Computed values

We ran RPBE//rev-vdW-DF2 on SiCl3CH3 adsorbed on Ni/Si-terminated NiSi(010) (axes b < a < c) (remark: the same calculation in rev-vdW-DF2 missed its lab check) and found that its adsorption energy E$_{ads}$ (negative = bound) is 0.30 eV and its formation energy ΔE$_f$ with respect to gaseous CH$_4$, SiH$_4$, HCl and H$_2$ is -1.66 eV.

We ran DFT (r2SCAN) on an extra Si atom in amorphous Ru80P20 (relaxed from the largest voids, mean over sites) (remark: not checked against measurements; a learned potential made the glass; some hops end in hardly any well; other atoms move most in some hops) and found that its solution energy at the saddle point of the lowest-barrier hop, relative to bulk Si is 0.24 eV.